## 15R-ZnS
r2SCAN+D3(BJ) results
total energy with respect to the P63mc structure (form 1): -0.29 meV per atom